Simulation summary

Task: estimate the DFT-PBE result for ordered Hf0.25Zr0.75O2 [P-4m2, No. 115] (ε_biax = +0.75% in the (100) plane).
Answer: theoretical band gap E_g 4.10 eV